## monoclinic hafnium oxide in P2<sub>1</sub>/c, C<sub>O</sub>-Mg<sub>Hf</sub> pair
HSE06 hybrid DFT results
transition level above valence band (+2/+1): 3.45 eV
transition level below conduction band (+2/+1): 2.24 eV
transition level above valence band (+1/0): 3.53 eV
transition level below conduction band (+1/0): 2.16 eV
transition level above valence band (0/-2): 3.72 eV
transition level below conduction band (0/-2): 1.97 eV

## Ba1 Cu1 S3 Sc1 in Cmcm, point defect V<sub>Cu</sub>
HSE06 hybrid DFT results
transition level above valence band (0/-1): 0.03 eV
transition level below conduction band (0/-1): 1.74 eV

## ordered GaSb<sub>0.75</sub>As<sub>0.25</sub> in I-42m, point defect V<sub>As</sub>
r2SCAN+rVV10 with HSE06 band edges results
transition level above valence band (+1/-1): 0.28 eV
transition level below conduction band (+1/-1): 0.59 eV
transition level above valence band (-1/-3): 0.84 eV
transition level below conduction band (-1/-3): 0.04 eV

## β-silicon nitride, C<sub>Si</sub>-C<sub>Si</sub> pair
r2SCAN meta-GGA results
remark: C_Si–C_Si(-4) may not be converged
transition level above valence band (-2/-4): 3.81 eV

## Na3SbO3 in I-43m, N on O's site
r2SCAN with HSE06 band edges results
remark: further charges may be stable
transition level above valence band (0/-1): 1.91 eV
transition level below conduction band (0/-1): 2.17 eV

## As1 Ir1 Sb1 in P2<sub>1</sub>/c, point defect O<sub>As</sub>
r2SCAN with HSE06 band edges results
transition level above valence band (+1/-1): 0.63 eV
transition level below conduction band (+1/-1): 0.65 eV

## strontium titanate (SrTiO<sub>3</sub>) in Imma, point defect Ni<sub>Ti</sub>
r2SCAN with HSE06 band edges results
remark: further charges may be stable; By its imaginary polar vibration the perfect crystal would distort at 0 K, and these numbers are for the undistorted form
transition level above valence band (0/-2): 1.43 eV
transition level below conduction band (0/-2): 1.95 eV

## germanium (Ge), S<sub>Ge</sub>-O<sub>i</sub> pair
r2SCAN meta-GGA results
transition level above valence band (+2/+1): 0.05 eV
transition level above valence band (+1/0): 0.29 eV